Simulation summary

ωB97M-V/SMD//B3LYP-D4 gives the aqueous cleavage of the B-O bond of B(OH)F-OSi(OH)3 (a cluster model of borosilicate glass) by two HF (3 further explicit waters, etchant at 1 mol/L, its parts already together, associative path) (remark: this method missed its lab check; rough, as its top isn't a saddle; a lower path may exist) a gas-phase electronic contribution to ΔG‡ at 25 °C of -19.2 kJ mol⁻¹, a ΔΔG‡_solv (continuum model, 25 °C) of 79.5 kJ mol⁻¹, a ΔZPE term of the free-energy barrier ΔG‡ at 25 °C of -10.9 kJ mol⁻¹, a thermal enthalpy term ΔH‡_therm of the Gibbs energy of activation at 25 °C of 5.0 kJ mol⁻¹ and an entropy term (-TΔS) of the free energy barrier at 25 °C of -13.5 kJ mol⁻¹. ωB97M-V/SMD//B3LYP-D4 gives the wet-etch step in which H3PO4 in water breaks the Si-O bond of the SiO2 cluster model Si(OH)3-OSi(OH)3 (4 additional explicit H₂O, etchant at 1 mol L⁻¹, associative reaction path) (remark: this method missed its lab check) a gas-phase electronic contribution to ΔG‡ at 25 °C of -30.8 kJ mol⁻¹, a ΔΔG‡_solv (continuum model, 25 °C) of 35.9 kJ mol⁻¹, a ΔZPE term of the free-energy barrier ΔG‡ at 25 °C of 4.7 kJ mol⁻¹, a thermal enthalpy term ΔH‡_therm of the Gibbs energy of activation at 25 °C of -7.5 kJ mol⁻¹ and an entropy term (-TΔS) of the free energy barrier at 25 °C of 72.6 kJ mol⁻¹. ωB97M-V/SMD//B3LYP-D4 gives the reaction of the OH⁻ anion with GaCl2(H2O)–NHGa(OH)2(H2O) (model compound for GaN) that cleaves the Ga–N linkage in water (with 3 extra water molecules treated explicitly, 1 mol L⁻¹ etchant, via hydrolysis) (remark: this method missed its lab check; the metal has fewer neighbors than in many solids, so may react far more easily than its film; the metal may hold too few waters; ωB97M-V's barriers on metals are below measured ones; forms with a further bridge, which can be much lower, were left out) a gas-phase electronic contribution to ΔG‡ at 25 °C of 70.2 kJ mol⁻¹, a ΔΔG‡_solv (continuum model, 25 °C) of -12.5 kJ mol⁻¹, a ΔZPE term of the free-energy barrier ΔG‡ at 25 °C of -2.3 kJ mol⁻¹, a thermal enthalpy term ΔH‡_therm of the Gibbs energy of activation at 25 °C of -3.0 kJ mol⁻¹ and an entropy term (-TΔS) of the free energy barrier at 25 °C of 6.7 kJ mol⁻¹. ωB97M-V/SMD//B3LYP-D4 predicts that Ti–O bond cleavage in the titanium silicate cluster model TiF3–OSi(OH)3 by HF with H3O⁺ in aqueous solution (reactants plus 3 explicit H2O, preformed etchant complex conc. 1 M, incoming group attaches to the metal first) (remark: this method missed its lab check; the metal has fewer neighbors than in many solids, so may react far more easily than its film; the metal may hold too few waters; ωB97M-V's barriers on metals are below measured ones; forms with a further bridge, which can be much lower, were left out) has a gas-phase electronic contribution to ΔG‡ at 25 °C of 29.7 kJ mol⁻¹, a ΔΔG‡_solv (continuum model, 25 °C) of 2.2 kJ mol⁻¹, a ΔZPE term of the free-energy barrier ΔG‡ at 25 °C of 0.6 kJ mol⁻¹, a thermal enthalpy term ΔH‡_therm of the Gibbs energy of activation at 25 °C of -3.3 kJ mol⁻¹ and an entropy term (-TΔS) of the free energy barrier at 25 °C of 6.7 kJ mol⁻¹.